the Mo-Co-Al compound Mo3Co3Al2 (space group R32, #155) was studied in EAM (force field) (remark: without LO-TO splitting), where its ω_max(Γ) equals 311 cm^-1.
Within PET-OMat-S (machine-learned potential), Ni7As2Te (space group I4/mmm, #139) (remark: without LO-TO splitting) is found to have an ω_max(Γ) of 274 cm^-1.
rubidium copper gold chloride (Rb2CuAuCl6) (space group I4/mmm, #139) was studied in PBEsol (remark: without LO-TO splitting), where its ω_max(Γ) equals 364 cm^-1.
Pb3Sn2SeTe4 (space group Imm2, #44) was studied in MACE-MPA-0 (machine-learned potential) (remark: without LO-TO splitting), where its ω_max(Γ) equals 135 cm^-1.
the Mo-Cr compound Mo4Cr5 (space group I4/mmm, #139) was studied in PBEsol (remark: without LO-TO splitting), where its ω_max(Γ) equals 335 cm^-1.
the Y-Cu-Ga compound Y2Cu2Ga (space group Cmmm, #65) was studied in SevenNet-l3i5 (machine-learned potential) (remark: without LO-TO splitting), where its ω_max(Γ) equals 185 cm^-1.
Within PBEsol, the Hf-Fe-Cu compound Hf5Fe4Cu (space group P4/mmm, #123) (remark: without LO-TO splitting) is found to have an ω_max(Γ) of 242 cm^-1.
the Ca-Sn compound CaSn2 (space group R-3m, #166) was studied in SevenNet-0 (machine-learned potential) (remark: without LO-TO splitting), where its ω_max(Γ) equals 140 cm^-1.
beryllium copper gallium selenide (BeCuGaSe3) (space group Cm, #8) was studied in PET-OMAD-S+D3(BJ) (machine-learned potential) (remark: without LO-TO splitting), where its ω_max(Γ) equals 538 cm^-1.
Within MACE-MPA-0 (machine-learned potential), La2NiPtO6 (space group P21/c) (remark: without LO-TO splitting) is found to have an ω_max(Γ) of 575 cm^-1.
hafnium titanium nitride (HfTiN) (space group P3m1, #156) was studied in PBEsol (remark: without LO-TO splitting), where its ω_max(Γ) equals 547 cm^-1.
Within PBEsol, rubidium palladium hydride (Rb2PdH4) (space group I4/mmm, #139) (remark: without LO-TO splitting) is found to have an ω_max(Γ) of 1865 cm^-1.
the Fe-Pt-Ni compound Fe2Pt2Ni3 (space group I4/mmm, #139) was studied in PBEsol (remark: without LO-TO splitting), where its ω_max(Γ) equals 291 cm^-1.
the Ba-Cu-Zn compound BaCuZn2 (space group R-3m, #166) was studied in PET-OMAD-S (machine-learned potential) (remark: without LO-TO splitting), where its ω_max(Γ) equals 197 cm^-1.
Within PET-OMat-S (machine-learned potential), the Pt-Ni-Ga compound Pt4Ni3Ga (space group I4/mmm, #139) (remark: without LO-TO splitting) is found to have an ω_max(Γ) of 230 cm^-1.
Within PBEsol, the Mg-In-Bi compound Mg6InBi5 (space group P-1, #2) (remark: without LO-TO splitting) is found to have an ω_max(Γ) of 237 cm^-1.
Fe2Sb3 (space group R-3c) was studied in PBEsol (remark: without LO-TO splitting), where its ω_max(Γ) equals 278 cm^-1.
the Ag-Cu compound AgCu5 (space group Cmmm, #65) was studied in PET-OMAD-S (machine-learned potential) (remark: without LO-TO splitting), where its ω_max(Γ) equals 237 cm^-1.
Within PET-OMAD-S (machine-learned potential), Hf2Nb2CN2 (space group Imm2) (remark: without LO-TO splitting) is found to have an ω_max(Γ) of 654 cm^-1.
Within PBEsol, ruthenium iron iridium silicide (RuFeIrSi) (space group F-43m, #216) (remark: without LO-TO splitting) is found to have an ω_max(Γ) of 284 cm^-1.
the Nb-Cr-Al compound Nb5Cr4Al (space group P4/mmm, #123) was studied in SevenNet-0 (machine-learned potential) (remark: without LO-TO splitting), where its ω_max(Γ) equals 299 cm^-1.
BaAuGa (space group P213) was studied in PET-OMAD-S (machine-learned potential) (remark: without LO-TO splitting), where its ω_max(Γ) equals 204 cm^-1.
Within PBEsol, yttrium hafnium nitride (Y2Hf2N3) (space group C2/m, #12) (remark: without LO-TO splitting) is found to have an ω_max(Γ) of 562 cm^-1.
Within PBEsol, Co4NiAl5 (space group P4/mmm) (remark: without LO-TO splitting) is found to have an ω_max(Γ) of 411 cm^-1.
Within SevenNet-0 (machine-learned potential), lanthanum silver oxide (La2Ag2O5) (space group C2/m, #12) (remark: without LO-TO splitting) is found to have an ω_max(Γ) of 461 cm^-1.
barium magnesium arsenide (Ba2MgAs2) (space group Cmc2_1, #36) was studied in PBEsol (remark: without LO-TO splitting), where its ω_max(Γ) equals 253 cm^-1.
the Ca-Mg compound Ca4Mg (space group I4/m, #87) was studied in PBEsol (remark: without LO-TO splitting), where its ω_max(Γ) equals 183 cm^-1.
Within PET-MAD-S 1.6 (machine-learned potential), the Ba-Ir-Pd-In compound Ba2IrPdIn4 (space group Amm2, #38) (remark: without LO-TO splitting) is found to have an ω_max(Γ) of 150 cm^-1.
the Ti-Fe-Ga compound Ti3Fe4Ga (space group P4/mmm, #123) was studied in PBEsol (remark: without LO-TO splitting), where its ω_max(Γ) equals 383 cm^-1.
Within PBEsol, the Ta-Pt compound TaPt (space group P4/nmm, #129) (remark: without LO-TO splitting) is found to have an ω_max(Γ) of 181 cm^-1.
Within MACE-MPA-0 (machine-learned potential), lanthanum cobalt aluminum oxide (La2CoAlO6) (space group R-3, #148) (remark: without LO-TO splitting) is found to have an ω_max(Γ) of 515 cm^-1.
Ta3As (space group I-4) was studied in PBEsol (remark: without LO-TO splitting), where its ω_max(Γ) equals 280 cm^-1.